HSE03 gives the (1 0 0) facet of Nb3WMo6 [P21/m] (15.0 Å thin film) a calculated band gap of 0.00 eV. AM05 gives the (11-20) facet of Mg2HgZnTe4 [P3m1] (6.7 Å thin film) (remark: doubtful: it includes the strain energy of another functional's geometry) a surface energy γ of 0.27 J/m^2. PBEsol+SOC gives the (1 0 0) facet of uranium dibismuthide [P4/nmm] (8.8 Å thin film) (remark: not the ground state) a net magnetization of 0.63 Bohr magnetons per atom. PET-MAD-S 1.6 (machine-learned potential) gives the point defect V_La^{0} in LaRh2P2 [P3221] (supercell size: 30 atoms, reference: pure elements) a defect formation energy of 3.97 eV. r2SCAN gives AsS2 [P21] (remark: doubtful: it includes the strain energy of another functional's geometry) a heat of formation of -0.13 eV per atom. GW (G0W0@HSE06) gives KAg3ZrSe4 [P-43m] a calculated band gap of 2.49 eV. rVV10 predicts that an atomically thin sheet of SnAt2 [P63mc] (2L) has a CBM effective mass of 0.17 mₑ. r²SCAN+SOC gives Hf5N4 [I4/m] a N(E) within ~0.2 eV of E_F of 0.414 states/eV per atom.